Computed values

Q: What does MACE-MPA-0 (machine-learned potential) give for Li₂KSbS₄ in I-42m ([110]–[001] shear strain: +4.5%)?
A: The strain energy is 2.266 meV per atom and the shear stress σs is 0.640 GPa.

Q: What does PET-OMat-S (machine-learned potential) give for Ba2BiTaO6 in C2/m (+2% biaxial strain in the (100) plane)?
A: The strain energy is 9.946 meV per atom and the average of the two in-plane principal stresses (tension taken as positive) is 4.727 GPa.

Q: What does PET-OMat-S (machine-learned potential) give for Pt₃NiTa₆ in Amm2 ((100) biaxial strain, ε = +0.75%)?
A: The strain energy is 2.201 meV per atom and the average of the two in-plane principal stresses (tension taken as positive) is 2.762 GPa.

Q: What does LDA give for hexagonal lithium peroxide in P6₃/mmc ([0001]–[11-20] shear strain: +4.5%)?
A: The strain energy is 2.192 meV per atom and the shear stress σs is 2.046 GPa.